## 2H-MoSe2 (P63/mmc, no. 194), fluorine interstitial defect (F(i)), at the chemical-potential limit giving the lowest formation energy, Δμ(F) = -2.8 eV (elemental reference)
r2SCAN+rVV10 with HSE06 band edges + a hydrogenic model with r2SCAN's band mass results
remark: a lower state may be missing; not checked against measurements
formation energy (charge 0, Fermi level at VBM): 2.10 eV

## reaction 1/2 [ScCl3]2(g) + 3 [AlI3]2(g) + 6 H2(g) → Al3Sc(s) + 3 AlClI2(g) + 12 HI(g)
ωB97M-V with measured sublimation enthalpies and rev-vdW-DF2's formation energy of the solid results
remark: this method missed its lab check
enthalpy of reaction at 298 K: 14.52 eV